trigonal Te (0001) surface, d_slab = 15.9 Å | GGA-PBEsol | workfunction: 4.5 eV [measured: Te (P3121): work function 4.73 eV (thermal work function)]
MgCu₂Zn₄ (0001) surface (space group #166), d_slab = 6.2 Å | r²SCAN | mean nearest-neighbour distance: 2.501 Å | vertical distance between the film's topmost and bottommost nuclei: 5.179 Å | minimum distance between any two atoms: 2.451 Å
Y₃RhGa₃Si₂ (10-10) surface (space group #189), d_slab = 11.8 Å | r²SCAN | theoretical E_gap: 0.0 eV
Ca2MgAu3Al4 (space group P-4m2) | HSE | electronic density of states near the Fermi level (within about 0.4 eV): 0.419 states/eV per atom